First-principles data

Within DD-r2SCAN, an aluminum-vacancy complex (Al<sub>Si</sub>–V<sub>Si</sub>) in diamond cubic elemental silicon (M<sub>tot</sub> = 0 μ_B at q = +1, M<sub>tot</sub> = 1 μ_B at q = 0) (remark: such values missed their lab check) is found to have a vertical emission energy if radiative (electron capture at charge +1) of 0.87 eV, a vertical photoionization energy (electron release from charge 0) of 1.03 eV, a vertical emission energy if radiative (hole capture at charge 0) of 0.12 eV and a vertical photoionization energy (hole release from charge +1) of 0.28 eV.

an interstitial O2 molecule in amorphous In-Zn oxide (In:Zn = 1:3) (at a site beside a void where it rests at charge 0 as a triplet O2 molecule, with O bonded to Zn at 2.36 Å, and O bonded to Zn at 2.31 Å) was studied in r2SCAN (remark: a learned potential made the glass; not checked against measurements, and a related check on crystals missed; one site in one model; includes a lasting rearrangement of the glass), where its effective correlation energy U equals 0.29 eV.